Computed values

Q: What does RPBE on rescaled r2SCAN geometries give for a free-standing 0.69 nm thick (100) film of NbAs (I41md) (4 atomic layers, with 2.4 Cl atoms/nm² adsorbed in an ordered layer on the top face, 300 K, current along [001]) (remark: not checked against measurements; a slightly lower magnetic state may exist)?
A: The width-normalized ballistic conductance is 1.43 G₀/nm, the Sharvin conductance per unit area is 0.159 ×10¹⁵ S/m², the conductance per unit cross section relative to bulk in the ballistic limit is 7.16 and the conductivity relative to bulk at the same constant relaxation time is 4.75.

Task: estimate the r2SCAN result for a freestanding 1.07 nm thick membrane with (11$\bar{2}$0) surface orientation, made of Al$_3$Ir (P6$_3$/mmc) (5-monolayer film, J ∥ [0001], 300 K) (remark: not checked against measurements).
Answer: width-normalized ballistic conductance 3.40 G₀/nm, Sharvin conductance per unit area 0.247 ×10¹⁵ S/m², conductance per unit cross section relative to bulk in the ballistic limit 0.741 and conductivity relative to bulk at the same constant relaxation time 0.597

Q: What does r2SCAN give for a freestanding 0.61 nm thick membrane with (001) surface orientation, made of PdSi (Pnma) (8 atomic planes, Si termination top and bottom, bulk-truncated d$_{12}$(Si–Pd) = 0.73 Å, 300 K, I ∥ [010]) (remark: not checked against measurements)?
A: The ballistic-limit G/W (chemical potential shift Δμ = -0.2 eV) is 7.08 G₀/nm, the ballistic-limit G/W (chemical potential shift Δμ = -0.1 eV) is 6.65 G₀/nm, the ballistic-limit G/W (chemical potential shift Δμ = +0.1 eV) is 5.64 G₀/nm and the ballistic-limit G/W (chemical potential shift Δμ = +0.2 eV) is 5.57 G₀/nm.

Q: What does r2SCAN give for a freestanding 2.28 nm thick membrane with (112) surface orientation, made of Al$_3$Ti (I4/mmm) (D0₂₂ structure, 10 atomic layers, 300 K, current along [1$\bar{1}$0]) (remark: not checked against measurements; magnetic here, unlike the bulk, perhaps spuriously; functionals differ widely on its moments)?
A: The ballistic-limit G/W (chemical potential shift Δμ = -0.2 eV) is 9.83 G₀/nm, the ballistic-limit G/W (chemical potential shift Δμ = -0.1 eV) is 9.77 G₀/nm, the ballistic-limit G/W (chemical potential shift Δμ = +0.1 eV) is 7.93 G₀/nm and the ballistic-limit G/W (chemical potential shift Δμ = +0.2 eV) is 7.74 G₀/nm.